crystal & case & theory & remark & result \\
\hline
reaction Al(Me-amd)* → Al* + Me-amd* on Ru(0001) & Me-amd: N,N'-dimethylacetamidinate & RPBE//rev-vdW-DF2 & - & forward barrier E_a,fwd, referenced to the adsorbed reactant 0.39 eV \\
bare Co(0001) & surface Co atom (bonded to 9 Co, and to Cl of the adsorbate; 0.1 Å above the adsorbate-free surface's top heavy atom; one of 5 alike) beside the adsorbed product of the step MoO2Cl* → MoO2* + Cl* (earlier: MoO2Cl2 dissociates at its bond to Cl), coverage 1.19 per nm² & PBEsol ΔSCF on r²SCAN+rVV10 geometries & its lab check passed, but had no case like this; the product may have lower forms; about the mean of a spin-split line & Co 2p3/2 core-level shift with respect to the substrate line -0.19 eV \\
layered hexagonal Al0.83Sc0.17N (held flat) where O fills 12.5% of the anion sites and compensating vacancies fill 4.17% of the cation sites & fully relaxed, single Al38Sc8N42O6 SQS & r²SCAN+rVV10 & - & mean Al charge state from Bader partitioning, positive for electron loss 2.52 e; mean Sc charge state from Bader partitioning, positive for electron loss 1.90 e; mean N charge state from Bader partitioning, positive for electron loss -2.40 e; mean O charge state from Bader partitioning, positive for electron loss -1.71 e \\
amorphous mixed oxide of indium, gallium and zinc in the atomic proportions 3:1:2 & In atom (bonded to 6 O at 2.06 to 2.39 Å), melt-quench model no. 7, without defects & r²SCAN with semicore states & such values missed their lab check, which had only other elements; a learned potential made the glass & ¹¹⁵In NMR quadrupolar coupling parameter C_Q -274 MHz \\